First-principles data

HSE06 on r2SCAN geometries predicts that an O atom (bonded to 3 Ga; 2.52 Å from the defect) at an O vacancy (charge +2; the missing O was bonded to 3 Ga; nearest metals Ga at 2.0 Å, Ga at 2.0 Å, Ga at 2.3 Å, Ga at 2.8 Å and Ga at 3.0 Å) in amorphous In-Ga oxide (In:Ga = 1:5) (remark: such values missed their lab check; a learned potential made the glass) has a nuclear quadrupole coupling constant C_Q of ¹⁷O of 5.99 MHz.
DFT (r2SCAN) gives an O atom (bonded to 2 In and 1 Ga; 3.30 Å from the defect) at an O vacancy (charge +2; the missing O was bonded to 3 In and 1 Zn; nearest metals In at 2.2 Å, In at 2.4 Å, Zn at 2.7 Å, In at 2.7 Å and Zn at 2.9 Å) in In-Ga-Zn oxide (amorphous, 3:1:1 metal atomic ratio) (remark: such values missed their lab check; a learned potential made the glass) a nuclear quadrupole coupling constant C_Q of ¹⁷O of 5.47 MHz and an electric-field-gradient (EFG) asymmetry η of 0.32.
DFT (r2SCAN) predicts that an O atom (bonded to 2 Ga and 1 Zn; to 3 Ga and 1 Zn without the defect; 2.84 Å from the defect) at interstitial H (charge -1; as a hydroxyl; nearest metals Ga at 2.5 Å, Zn at 2.6 Å, Zn at 2.7 Å, Ga at 2.7 Å and Ga at 3.6 Å) in amorphous Ga-Zn oxide (Ga:Zn = 1:1) (remark: such values missed their lab check; a learned potential made the glass; metals trap two of the electrons; includes a lasting rearrangement of the glass) has a nuclear quadrupole coupling constant C_Q of ¹⁷O of 5.00 MHz and an electric-field-gradient (EFG) asymmetry η of 0.64.
DFT (r2SCAN) predicts that an O atom (bonded to 1 In and 3 Zn at 1.97 to 2.24 Å) in a-In-Zn-O (cation ratio In:Zn = 1:3) (sample 6, generated by quenching, no defect introduced) (remark: such values missed their lab check; a learned potential made the glass) has a nuclear quadrupole coupling constant C_Q of ¹⁷O of -2.36 MHz and an electric-field-gradient (EFG) asymmetry η of 0.56.